Calculated properties

Ag2PbAl2Sn3S8 (P2_1/c), In atom occupying a Sn lattice site
functional: derived from HSE06, and from the study of a defect (r²SCAN+rVV10, against HSE06's band edges)
distance from the dopant's acceptor transition level to the nearer of the VBM and CBM: 0.80 eV

Ca15ZnO16 (P4_2/nmc)
functional: r²SCAN0
cell volume per atom: 14.1 Å3/atom